Relaxed structures from a DFT study of these cases:
- tricarbonyl(cycloheptatriene)molybdenum adsorbed on bare cubic TaN(100), distorted
- the reaction Mo(cht)(CO)3 → C10H7MoO3* + H* (by C-H scission, on the surface's metal atoms; Mo(cht)(CO)3 = tricarbonyl(cycloheptatriene)molybdenum) on bare cubic TaN(100), distorted
- the reaction Mo(cht)(CO)3 → Mo(cht)(CO)2* + CO* (Mo(cht)(CO)3 = tricarbonyl(cycloheptatriene)molybdenum) on bare cubic TaN(100), distorted
- the reaction Mo(cht)(CO)3 → MoC10H8O3* (in which its C bonds to the surface's N; Mo(cht)(CO)3 = tricarbonyl(cycloheptatriene)molybdenum) on bare cubic TaN(100), distorted

They can include metastable forms and reference structures, such as a clean host or a free molecule. Learned potentials proposed many of the starting structures, and made any amorphous part.

A slab (C10H8MoN48O3Ta48), relaxed in r2SCAN+rVV10 with the first 32 atoms held:
118
Lattice="12.4087 0 0 0 12.4087 0 0 0 25" pbc="T T F"
N 0 0 6
N 3.102 0 6
N 6.204 0 6
N 9.306 0 6
Ta 1.551 1.551 6
Ta 4.653 1.551 6
Ta 7.755 1.551 6
Ta 10.858 1.551 6
N 0 3.102 6
N 3.102 3.102 6
N 6.204 3.102 6
N 9.306 3.102 6
Ta 1.551 4.653 6
Ta 4.653 4.653 6
Ta 7.755 4.653 6
Ta 10.858 4.653 6
N 0 6.204 6
N 3.102 6.204 6
N 6.204 6.204 6
N 9.306 6.204 6
Ta 1.551 7.755 6
Ta 4.653 7.755 6
Ta 7.755 7.755 6
Ta 10.858 7.755 6
N 0 9.306 6
N 3.102 9.306 6
N 6.204 9.306 6
N 9.306 9.306 6
Ta 1.551 10.858 6
Ta 4.653 10.858 6
Ta 7.755 10.858 6
Ta 10.858 10.858 6
Ta 2.883 -0.001 8.146
Ta 9.185 0.007 8.12
N 4.598 1.37 8.102
N 1.576 1.743 8.105
N 7.747 1.706 8.134
Ta 9.437 3.077 8.108
N 1.571 4.465 8.105
N 7.743 4.492 8.117
N 10.838 4.801 8.128
Ta 2.889 6.203 8.13
Ta 9.13 6.206 8.071
N 10.841 7.603 8.128
N 1.572 7.942 8.105
N 7.742 7.918 8.117
Ta 9.44 9.326 8.107
N 1.577 10.662 8.103
N 7.754 10.709 8.133
N 4.599 11.04 8.103
N 10.867 11.03 8.15
Ta 0.159 -0.001 8.212
Ta 6.283 0.001 8.234
N 10.874 1.379 8.152
Ta 3.316 3.111 8.164
Ta 6.045 3.12 8.207
N 4.606 4.83 8.158
Ta 0.115 6.203 8.22
N 4.605 7.58 8.156
Ta 3.316 9.3 8.163
Ta 6.048 9.29 8.211
Ta 12.302 3.107 8.257
Ta 6.251 6.205 8.307
Ta 12.301 9.301 8.257
N 9.358 6.204 10.146
Ta 7.618 1.438 10.235
Ta 4.762 1.464 10.221
Ta 1.437 1.594 10.22
Ta 10.958 1.656 10.239
Ta 1.403 4.595 10.211
N 3.006 6.203 10.238
Ta 1.404 7.814 10.209
Ta 1.44 10.82 10.218
Ta 10.958 10.756 10.237
Ta 4.765 10.946 10.221
Ta 7.619 10.973 10.235
N 9.276 3.049 10.279
N 3.122 3.119 10.329
Ta 10.923 4.548 10.308
Ta 7.675 4.764 10.333
Ta 7.68 7.649 10.331
Ta 10.924 7.862 10.306
N 3.123 9.289 10.331
N 9.277 9.363 10.277
N 3.062 0 10.391
N 9.289 0.001 10.357
Ta 4.795 4.803 10.421
Ta 4.798 7.617 10.416
N 6.227 3.108 10.526
N 12.361 6.206 10.53
N 6.232 9.307 10.53
N 12.365 0 10.568
N 0.048 3.071 10.842
N 0.049 9.34 10.836
N 6.17 0.002 10.924
N 6.344 6.21 11.191
O 10.147 4.645 12.382
O 10.151 7.773 12.378
H 3.076 4.958 12.489
C 8.979 5.017 12.484
H 3.025 7.331 12.478
C 8.982 7.398 12.472
C 4.015 5.44 12.765
C 3.98 6.897 12.771
Mo 7.545 6.216 12.978
H 4.681 8.856 13.131
H 4.813 3.519 13.156
C 4.958 4.584 13.347
C 4.897 7.801 13.308
C 6.004 4.955 14.22
C 5.984 7.483 14.165
H 6.499 4.132 14.726
C 8.641 6.254 14.694
H 6.445 8.337 14.652
C 5.755 6.233 15.028
H 4.722 6.232 15.404
O 9.387 6.277 15.562
H 6.424 6.256 15.887

A slab (C10H8MoN48O3Ta48), relaxed in r2SCAN+rVV10 with the first 32 atoms held:
118
Lattice="12.4087 0 0 0 12.4087 0 0 0 25" pbc="T T F"
N 0 0 6
N 3.102 0 6
N 6.204 0 6
N 9.306 0 6
Ta 1.551 1.551 6
Ta 4.653 1.551 6
Ta 7.755 1.551 6
Ta 10.858 1.551 6
N 0 3.102 6
N 3.102 3.102 6
N 6.204 3.102 6
N 9.306 3.102 6
Ta 1.551 4.653 6
Ta 4.653 4.653 6
Ta 7.755 4.653 6
Ta 10.858 4.653 6
N 0 6.204 6
N 3.102 6.204 6
N 6.204 6.204 6
N 9.306 6.204 6
Ta 1.551 7.755 6
Ta 4.653 7.755 6
Ta 7.755 7.755 6
Ta 10.858 7.755 6
N 0 9.306 6
N 3.102 9.306 6
N 6.204 9.306 6
N 9.306 9.306 6
Ta 1.551 10.858 6
Ta 4.653 10.858 6
Ta 7.755 10.858 6
Ta 10.858 10.858 6
N 4.603 1.374 8.101
N 10.856 1.366 8.143
N 1.581 1.745 8.123
N 7.776 1.72 8.149
Ta 9.483 3.091 8.122
N 1.593 4.461 8.105
N 7.804 4.492 8.124
N 4.602 4.843 8.119
N 10.849 4.822 8.113
Ta 9.192 6.253 8.112
N 4.634 7.555 8.095
N 7.738 7.932 8.116
N 1.516 7.957 8.05
Ta 9.469 9.304 8.142
Ta 12.203 9.311 8.146
N 1.572 10.653 8.076
N 7.741 10.683 8.126
N 4.587 11.014 8.108
N 10.849 11.046 8.074
Ta 9.154 12.394 8.133
Ta 6.284 -0.001 8.214
Ta 3.314 3.104 8.153
Ta 6.074 3.106 8.171
Ta 0.153 6.21 8.18
Ta 2.906 6.226 8.209
Ta 6.299 6.194 8.215
N 10.871 7.615 8.222
Ta 3.281 9.266 8.162
Ta 6.045 9.302 8.195
Ta 0.138 12.399 8.248
Ta 2.899 12.406 8.152
Ta 12.292 3.105 8.252
Ta 7.607 1.444 10.249
Ta 4.752 1.461 10.223
Ta 1.454 1.575 10.225
Ta 10.948 1.661 10.24
Ta 1.472 4.579 10.198
Ta 4.758 4.739 10.229
Ta 7.62 4.743 10.22
Ta 1.606 7.685 10.216
Ta 4.761 7.683 10.216
Ta 7.635 7.655 10.217
Ta 4.754 10.941 10.225
Ta 1.483 10.966 10.174
Ta 7.598 10.974 10.233
Ta 10.935 4.599 10.297
N 9.265 6.221 10.308
N 0.11 9.287 10.341
N 3.143 9.33 10.344
N 9.176 9.282 10.277
Ta 10.842 10.743 10.3
N 9.272 0.018 10.367
N 3.141 3.092 10.363
N 9.288 3.108 10.35
N 0.013 6.242 10.373
N 3.062 0.021 10.455
N 6.217 3.099 10.546
N 3.117 6.14 10.461
N 6.2 9.313 10.543
N 12.342 0.011 10.565
N 0.057 3.089 10.753
Ta 10.835 7.861 10.799
N 6.176 0.004 10.943
N 6.19 6.199 10.895
O 10.822 5.088 12.359
C 10.789 9.272 12.444
O 10.684 10.538 12.374
C 10.874 6.337 12.528
O 1.589 7.695 12.451
C 0.532 7.752 13.016
Mo 11.173 7.802 13.746
H 8.202 8.528 14.658
H 9.516 10.456 14.856
H 8.803 6.29 15.085
C 9.183 8.377 15.091
C 9.552 7.037 15.322
C 9.954 9.57 15.305
H 10.962 5.474 15.615
C 10.827 6.548 15.683
H 0.499 6.829 15.935
C 11.972 7.373 15.855
C 11.151 9.754 15.927
H 11.567 10.755 15.904
C 11.947 8.691 16.618
H 0.565 9.042 16.73
H 11.567 8.524 17.635

A slab (C10H8MoN48O3Ta48), relaxed in r2SCAN+rVV10 with the first 32 atoms held:
118
Lattice="12.4087 0 0 0 12.4087 0 0 0 25" pbc="T T F"
N 0 0 6
N 3.102 0 6
N 6.204 0 6
N 9.306 0 6
Ta 1.551 1.551 6
Ta 4.653 1.551 6
Ta 7.755 1.551 6
Ta 10.858 1.551 6
N 0 3.102 6
N 3.102 3.102 6
N 6.204 3.102 6
N 9.306 3.102 6
Ta 1.551 4.653 6
Ta 4.653 4.653 6
Ta 7.755 4.653 6
Ta 10.858 4.653 6
N 0 6.204 6
N 3.102 6.204 6
N 6.204 6.204 6
N 9.306 6.204 6
Ta 1.551 7.755 6
Ta 4.653 7.755 6
Ta 7.755 7.755 6
Ta 10.858 7.755 6
N 0 9.306 6
N 3.102 9.306 6
N 6.204 9.306 6
N 9.306 9.306 6
Ta 1.551 10.858 6
Ta 4.653 10.858 6
Ta 7.755 10.858 6
Ta 10.858 10.858 6
N 4.693 1.373 8.049
Ta 9.104 0.01 8.131
Ta 2.955 0.067 8.147
N 10.848 1.375 8.106
N 1.54 1.767 8.106
Ta 9.435 3.077 8.128
N 1.576 4.473 8.12
N 7.755 4.48 8.095
N 4.612 4.848 8.104
N 10.794 4.831 8.111
Ta 2.908 6.226 8.139
Ta 9.1 6.21 8.128
N 4.636 7.577 8.14
N 10.816 7.587 8.13
N 1.562 7.959 8.125
N 7.754 7.951 8.145
Ta 3.285 9.308 8.129
Ta 9.476 9.324 8.145
N 1.598 10.713 8.128
N 7.769 10.665 8.062
N 4.619 11.057 8.093
N 10.847 11.057 8.103
Ta 0.131 0.015 8.235
Ta 6.388 0.001 8.151
N 7.738 1.704 8.211
Ta 3.291 3.082 8.174
Ta 6.046 3.099 8.178
Ta 12.27 3.12 8.223
Ta 0.09 6.208 8.204
Ta 12.285 9.324 8.222
Ta 6.321 6.2 8.264
Ta 6.074 9.323 8.266
Ta 1.437 1.516 10.209
Ta 10.935 1.603 10.193
Ta 1.46 4.688 10.215
Ta 4.713 4.701 10.19
Ta 10.968 4.652 10.211
Ta 1.462 7.694 10.221
Ta 7.668 7.677 10.24
Ta 4.736 7.759 10.234
Ta 10.971 7.776 10.225
Ta 4.726 10.737 10.188
Ta 10.956 10.785 10.201
Ta 1.45 10.909 10.223
N 9.357 0.043 10.279
N 9.332 3.088 10.326
Ta 7.679 4.697 10.296
Ta 7.717 10.946 10.294
N 6.12 0.041 10.361
Ta 4.594 1.561 10.358
N 6.18 3.06 10.369
N 3.06 3.163 10.374
N 3.076 6.213 10.426
N 9.318 6.212 10.375
N 3.11 9.289 10.394
N 9.332 9.289 10.373
N 3.053 12.379 10.376
N 6.26 9.282 10.616
N 0.035 3.114 10.666
N 6.142 6.221 10.705
N 12.376 6.203 10.733
N 0.056 9.301 10.674
N 12.349 12.406 10.657
Ta 7.759 1.537 10.805
O 7.848 11.252 12.337
O 7.744 4.291 12.352
C 7.755 0.107 12.519
C 4.241 1.549 12.629
H 3.19 1.912 12.591
C 7.699 3.048 12.583
H 3.98 11.806 12.653
H 4.938 3.573 12.895
C 4.245 0.205 13.352
C 4.986 2.592 13.38
Mo 7.228 1.546 13.674
H 5.854 11.208 13.855
H 3.437 0.197 14.098
C 5.521 12.221 14.056
C 8.988 1.565 14.616
C 5.421 2.718 14.71
H 5.631 3.736 15.028
O 10.036 1.59 15.093
C 5.982 0.337 15.266
C 5.914 1.719 15.592
H 6.573 12.117 15.923
H 6.298 2.047 16.549

A slab (C10H8MoN48O3Ta48), relaxed in r2SCAN+rVV10 with the first 32 atoms held:
118
Lattice="12.4087 0 0 0 12.4087 0 0 0 25" pbc="T T F"
N 0 0 6
N 3.102 0 6
N 6.204 0 6
N 9.306 0 6
Ta 1.551 1.551 6
Ta 4.653 1.551 6
Ta 7.755 1.551 6
Ta 10.858 1.551 6
N 0 3.102 6
N 3.102 3.102 6
N 6.204 3.102 6
N 9.306 3.102 6
Ta 1.551 4.653 6
Ta 4.653 4.653 6
Ta 7.755 4.653 6
Ta 10.858 4.653 6
N 0 6.204 6
N 3.102 6.204 6
N 6.204 6.204 6
N 9.306 6.204 6
Ta 1.551 7.755 6
Ta 4.653 7.755 6
Ta 7.755 7.755 6
Ta 10.858 7.755 6
N 0 9.306 6
N 3.102 9.306 6
N 6.204 9.306 6
N 9.306 9.306 6
Ta 1.551 10.858 6
Ta 4.653 10.858 6
Ta 7.755 10.858 6
Ta 10.858 10.858 6
Ta 9.168 0.017 8.125
N 4.601 1.373 8.113
N 10.873 1.395 8.097
N 1.579 1.739 8.117
N 7.754 1.736 8.122
Ta 3.31 3.108 8.15
Ta 9.469 3.095 8.124
N 1.578 4.463 8.121
N 7.772 4.502 8.142
N 4.6 4.845 8.103
N 10.843 4.831 8.139
Ta 2.894 6.217 8.128
Ta 9.157 6.236 8.121
N 4.594 7.597 8.109
N 10.868 7.585 8.092
N 7.74 7.938 8.131
N 1.543 7.963 8.1
Ta 9.453 9.3 8.133
N 1.53 10.65 8.058
N 7.763 10.702 8.125
N 10.836 11.024 8.113
N 4.608 11.052 8.103
Ta 6.284 0.01 8.222
Ta 6.065 3.113 8.192
Ta 0.139 6.212 8.238
Ta 6.278 6.215 8.224
Ta 3.281 9.332 8.16
Ta 6.048 9.32 8.195
Ta 0.131 12.398 8.239
Ta 2.885 12.39 8.165
Ta 12.284 3.092 8.283
Ta 12.235 9.323 8.311
Ta 4.76 1.483 10.223
Ta 7.627 1.469 10.227
Ta 1.444 1.593 10.214
Ta 1.448 4.62 10.226
Ta 10.945 4.564 10.231
Ta 4.753 4.744 10.22
Ta 7.615 4.767 10.24
Ta 1.479 7.661 10.198
Ta 4.766 7.691 10.223
Ta 7.616 7.652 10.231
Ta 1.535 10.895 10.239
Ta 4.78 10.929 10.217
Ta 7.643 10.975 10.222
N 9.291 0.008 10.321
N 3.132 3.107 10.347
N 9.256 3.13 10.329
Ta 10.886 7.851 10.283
N 3.151 9.301 10.332
N 9.231 9.329 10.302
N 3.094 0.043 10.4
Ta 10.889 1.631 10.401
N 3.07 6.185 10.422
N 9.278 6.204 10.357
Ta 10.974 10.736 10.369
N 12.359 0.025 10.482
N 6.212 3.118 10.55
N 0.154 9.251 10.542
N 6.221 9.314 10.548
N 12.353 6.188 10.586
N 0.049 3.115 10.749
N 6.178 0.01 10.888
N 6.175 6.21 10.918
H 8.314 1.577 12.391
O 10.637 8.111 12.46
O 1.532 10.93 12.466
C 10.484 1.705 12.658
H 10.595 2.803 12.773
C 10.688 9.277 12.779
C 0.405 10.92 12.875
H 8.077 11.74 13.013
C 9.101 1.292 13.124
H 0.11 1.454 13.318
C 8.919 12.239 13.493
C 11.504 1.128 13.556
Mo 11.068 10.972 13.601
H 8.82 1.884 14.005
C 11.419 0.582 14.844
C 9.194 11.815 14.802
C 11.791 9.725 14.923
H 8.589 11.052 15.282
H 12.343 0.592 15.414
C 10.37 12.232 15.46
O 12.225 8.955 15.66
H 10.552 11.885 16.469

A slab (C10H8MoN48O3Ta48), relaxed in r2SCAN+rVV10 with the first 32 atoms held:
118
Lattice="12.4087 0 0 0 12.4087 0 0 0 25" pbc="T T F"
N 0 0 6
N 3.102 0 6
N 6.204 0 6
N 9.306 0 6
Ta 1.551 1.551 6
Ta 4.653 1.551 6
Ta 7.755 1.551 6
Ta 10.858 1.551 6
N 0 3.102 6
N 3.102 3.102 6
N 6.204 3.102 6
N 9.306 3.102 6
Ta 1.551 4.653 6
Ta 4.653 4.653 6
Ta 7.755 4.653 6
Ta 10.858 4.653 6
N 0 6.204 6
N 3.102 6.204 6
N 6.204 6.204 6
N 9.306 6.204 6
Ta 1.551 7.755 6
Ta 4.653 7.755 6
Ta 7.755 7.755 6
Ta 10.858 7.755 6
N 0 9.306 6
N 3.102 9.306 6
N 6.204 9.306 6
N 9.306 9.306 6
Ta 1.551 10.858 6
Ta 4.653 10.858 6
Ta 7.755 10.858 6
Ta 10.858 10.858 6
N 4.605 1.36 8.121
N 10.854 1.382 8.103
N 1.586 1.744 8.105
N 7.803 1.711 8.123
Ta 9.482 3.112 8.123
N 1.572 4.46 8.125
N 4.603 4.829 8.101
N 10.857 4.839 8.141
Ta 9.147 6.214 8.127
N 4.588 7.598 8.108
N 10.839 7.569 8.076
N 7.745 7.93 8.128
N 1.58 7.959 8.081
Ta 9.473 9.315 8.134
Ta 12.208 9.299 8.141
N 1.519 10.656 8.055
N 7.738 10.683 8.115
N 4.638 11.06 8.096
Ta 9.196 12.36 8.115
Ta 6.303 0.01 8.22
Ta 3.311 3.098 8.151
Ta 6.074 3.096 8.172
N 7.774 4.481 8.15
Ta 2.899 6.205 8.151
Ta 6.284 6.204 8.215
Ta 3.284 9.347 8.162
Ta 6.047 9.31 8.199
N 10.877 10.996 8.215
Ta 0.156 12.402 8.179
Ta 2.905 12.387 8.208
Ta 12.285 3.097 8.259
Ta 0.135 6.217 8.252
Ta 4.756 1.468 10.228
Ta 7.628 1.461 10.22
Ta 1.481 1.606 10.196
Ta 10.941 4.542 10.234
Ta 1.458 4.637 10.224
Ta 4.75 4.737 10.222
Ta 7.606 4.755 10.249
Ta 1.47 7.648 10.178
Ta 7.599 7.635 10.234
Ta 4.754 7.672 10.225
Ta 1.596 10.918 10.24
Ta 4.757 10.918 10.216
Ta 7.647 10.951 10.217
Ta 10.93 1.586 10.297
N 9.281 3.097 10.347
Ta 10.854 7.855 10.313
N 0.093 9.33 10.335
N 3.142 9.28 10.344
N 9.198 9.323 10.269
N 9.273 12.393 10.317
N 3.141 3.109 10.364
N 9.269 6.182 10.363
N 0.007 12.366 10.369
N 3.121 0.058 10.458
N 6.217 3.101 10.55
N 3.062 6.183 10.453
N 6.207 9.297 10.547
N 12.341 6.18 10.572
N 0.059 3.108 10.713
Ta 10.829 10.764 10.821
N 6.189 -0.001 10.869
N 6.172 6.196 10.938
O 10.836 1.155 12.346
O 10.731 8.074 12.345
O 1.621 10.937 12.44
C 10.832 9.354 12.474
C 10.921 12.323 12.562
C 0.623 10.89 13.129
Mo 11.248 10.808 13.725
H 8.651 8.352 14.759
H 8.167 0.004 14.952
H 10.946 8.095 15.096
H 7.257 10.273 15.054
C 8.849 11.606 15.209
C 10.559 9.086 15.311
C 8.32 10.368 15.252
H 10.317 0.737 15.407
C 9.055 9.091 15.461
C 10.204 12.068 15.454
C 11.492 9.962 15.876
C 11.322 11.376 15.959
H 0.072 9.584 16.112
H 12.161 11.962 16.313
H 8.814 8.689 16.458

A slab (C10H8MoN48O3Ta48), relaxed in r2SCAN+rVV10 with the first 32 atoms held:
118
Lattice="12.4087 0 0 0 12.4087 0 0 0 25" pbc="T T F"
N 0 0 6
N 3.102 0 6
N 6.204 0 6
N 9.306 0 6
Ta 1.551 1.551 6
Ta 4.653 1.551 6
Ta 7.755 1.551 6
Ta 10.858 1.551 6
N 0 3.102 6
N 3.102 3.102 6
N 6.204 3.102 6
N 9.306 3.102 6
Ta 1.551 4.653 6
Ta 4.653 4.653 6
Ta 7.755 4.653 6
Ta 10.858 4.653 6
N 0 6.204 6
N 3.102 6.204 6
N 6.204 6.204 6
N 9.306 6.204 6
Ta 1.551 7.755 6
Ta 4.653 7.755 6
Ta 7.755 7.755 6
Ta 10.858 7.755 6
N 0 9.306 6
N 3.102 9.306 6
N 6.204 9.306 6
N 9.306 9.306 6
Ta 1.551 10.858 6
Ta 4.653 10.858 6
Ta 7.755 10.858 6
Ta 10.858 10.858 6
N 4.592 1.372 8.103
N 10.845 1.38 8.142
N 7.804 1.644 8.123
N 1.583 1.762 8.102
Ta 9.451 3.118 8.104
N 1.565 4.48 8.107
N 7.734 4.478 8.12
N 10.859 4.829 8.129
Ta 2.891 6.209 8.133
Ta 9.134 6.183 8.071
N 10.803 7.667 8.123
N 1.589 7.94 8.105
N 7.754 7.915 8.112
Ta 9.387 9.427 8.116
N 1.584 10.676 8.103
N 7.662 10.712 8.137
N 4.598 11.035 8.104
N 10.953 11.013 8.149
Ta 9.229 12.302 8.129
Ta 0.175 0.015 8.209
Ta 2.882 0.01 8.152
Ta 3.317 3.106 8.161
Ta 6.057 3.1 8.206
N 4.616 4.813 8.162
Ta 0.115 6.228 8.213
N 4.606 7.558 8.155
Ta 3.32 9.29 8.165
Ta 6.025 9.273 8.212
Ta 6.265 12.405 8.249
Ta 12.302 3.115 8.252
Ta 6.254 6.192 8.308
Ta 12.328 9.3 8.269
N 9.361 6.207 10.145
Ta 7.624 1.43 10.228
Ta 4.774 1.453 10.226
Ta 1.438 1.605 10.219
Ta 10.963 1.656 10.232
Ta 1.4 4.591 10.211
N 3.007 6.196 10.233
Ta 1.397 7.838 10.221
Ta 10.964 10.75 10.246
Ta 1.436 10.806 10.229
Ta 4.762 10.941 10.228
Ta 7.621 10.97 10.244
N 9.28 3.044 10.276
N 3.125 3.123 10.327
Ta 10.922 4.545 10.309
Ta 7.683 4.761 10.338
Ta 7.676 7.643 10.326
Ta 10.931 7.867 10.308
N 3.121 9.287 10.336
N 9.271 9.355 10.281
N 3.066 0.005 10.385
Ta 4.801 4.792 10.421
Ta 4.795 7.605 10.418
N 9.299 12.406 10.359
N 6.237 3.099 10.524
N 12.362 6.211 10.517
N 6.227 9.299 10.528
N 12.372 0.004 10.558
N 0.044 3.072 10.852
N 0.046 9.346 10.888
N 6.173 12.404 10.933
N 6.346 6.203 11.191
O 10.152 4.642 12.382
O 10.15 7.769 12.377
H 3.066 4.983 12.484
C 8.982 5.013 12.48
H 3.032 7.355 12.479
C 8.982 7.394 12.475
C 4.007 5.456 12.765
C 3.986 6.913 12.766
Mo 7.546 6.207 12.977
H 4.705 8.865 13.13
H 4.785 3.527 13.155
C 4.944 4.591 13.341
C 4.908 7.808 13.31
C 5.998 4.952 14.212
C 5.99 7.481 14.169
H 6.485 4.124 14.717
C 8.64 6.228 14.695
H 6.457 8.33 14.658
C 5.754 6.228 15.025
H 4.721 6.231 15.401
O 9.383 6.246 15.565
H 6.423 6.244 15.885

A slab (C10H8MoN48O3Ta48), relaxed in r2SCAN+rVV10 with the first 32 atoms held:
118
Lattice="12.4087 0 0 0 12.4087 0 0 0 25" pbc="T T F"
N 0 0 6
N 3.102 0 6
N 6.204 0 6
N 9.306 0 6
Ta 1.551 1.551 6
Ta 4.653 1.551 6
Ta 7.755 1.551 6
Ta 10.858 1.551 6
N 0 3.102 6
N 3.102 3.102 6
N 6.204 3.102 6
N 9.306 3.102 6
Ta 1.551 4.653 6
Ta 4.653 4.653 6
Ta 7.755 4.653 6
Ta 10.858 4.653 6
N 0 6.204 6
N 3.102 6.204 6
N 6.204 6.204 6
N 9.306 6.204 6
Ta 1.551 7.755 6
Ta 4.653 7.755 6
Ta 7.755 7.755 6
Ta 10.858 7.755 6
N 0 9.306 6
N 3.102 9.306 6
N 6.204 9.306 6
N 9.306 9.306 6
Ta 1.551 10.858 6
Ta 4.653 10.858 6
Ta 7.755 10.858 6
Ta 10.858 10.858 6
N 4.665 1.337 8.097
N 10.918 1.39 8.114
N 1.504 1.751 8.109
Ta 5.997 3.077 8.126
Ta 12.22 3.126 8.133
N 7.71 4.449 8.118
N 1.553 4.505 8.128
N 4.688 4.807 8.1
N 10.848 4.844 8.105
Ta 0.177 6.218 8.112
Ta 6.364 6.225 8.124
N 10.844 7.542 8.104
N 4.694 7.629 8.121
N 1.586 7.906 8.127
N 7.744 7.952 8.099
Ta 12.243 9.26 8.137
Ta 6.043 9.366 8.126
N 1.54 10.648 8.108
N 7.801 10.681 8.132
N 10.904 10.994 8.113
N 4.61 11.05 8.065
Ta 6.363 12.354 8.126
Ta 9.23 -0.001 8.22
N 7.71 1.695 8.156
Ta 3.232 3.12 8.205
Ta 9.416 3.075 8.201
Ta 9.152 6.203 8.235
Ta 9.445 9.293 8.234
Ta 0.172 12.392 8.163
Ta 2.954 12.403 8.244
Ta 3.266 9.293 8.268
Ta 3.059 6.204 8.358
Ta 1.581 1.5 10.2
Ta 10.743 1.469 10.226
Ta 4.536 1.641 10.186
Ta 10.77 4.62 10.185
Ta 7.874 4.72 10.197
Ta 10.785 7.777 10.191
Ta 1.594 10.914 10.206
Ta 7.898 10.979 10.241
Ta 10.759 10.954 10.234
N 6.209 0.016 10.346
Ta 7.891 1.438 10.256
N 6.175 3.113 10.31
N 12.367 3.089 10.347
Ta 1.617 4.736 10.341
N 6.27 6.18 10.334
N 12.336 6.186 10.345
Ta 1.593 7.65 10.328
Ta 7.862 7.698 10.259
N 6.246 9.306 10.264
Ta 4.589 10.784 10.254
Ta 4.614 4.723 10.427
Ta 4.622 7.707 10.429
N 12.376 9.313 10.356
N 0.009 0.008 10.487
N 3.01 3.117 10.539
N 2.985 9.274 10.513
N 3.13 0.016 10.606
N 9.265 3.081 10.598
N 9.301 9.343 10.568
N 9.391 6.187 10.655
N 9.315 0.003 10.973
N 2.317 6.205 11.632
C 3.704 6.303 11.915
O 4.292 5.031 12.304
O 4.738 10.54 12.429
O 7.508 7.68 12.474
C 4.644 9.37 12.734
C 6.373 7.591 12.858
Mo 4.571 7.655 13.475
H 1.345 7.583 13.906
H 1.906 5.349 14.245
C 2.23 7.411 14.509
H 2.457 9.488 14.666
H 3.985 4.478 14.806
C 2.889 8.532 14.948
C 2.416 5.992 14.967
C 3.832 5.516 15.073
H 5.857 5.614 15.527
C 4.94 6.192 15.478
C 4.193 8.632 15.536
C 5.125 7.598 15.726
H 4.533 9.635 15.76
H 1.9 5.845 15.928
H 6.1 7.891 16.093
